Computed values

Formula  Symmetry  Theory  Remark  Result
TiTaCu2  P-6m2  PET-OMAD-S (machine-learned potential)  -  elastic constant C11 150.1 GPa; elastic constant C12 175.5 GPa; elastic constant C13 109.8 GPa; elastic constant C33 236.8 GPa; elastic constant C44 35.82 GPa
AlAuFeTa  F-43m, #216  PET-OMat-S (machine-learned potential)  not the ground state  elastic constant C11 160.4 GPa; elastic constant C12 168.1 GPa; elastic constant C44 47.14 GPa